Simulation summary

Within HSE06 on r²SCAN+rVV10 geometries, a substrate-free ZrO2 film 6 cation layers thick, cut parallel to the (001) plane of the tetragonal P42/nmc crystal (indexed on a 3.6 × 3.6 × 5.2 Å cell, with 1 × (O replaced by 2 Cl) on each face per 26 Å² cell) (remark: not checked against measurements) is found to have an energy of the uncleaved crystal above the bulk monoclinic phase (space group P21/c) of 95.3 meV per cation.